CdAg in P4/mmm / vdW-DF-C09 (remark: doubtful: the cell and its end members may not have kept one structure) / enthalpy of mixing ΔH_mix with respect to pure Fm-3m cadmium and Fm-3m silver: -100.8 meV/atom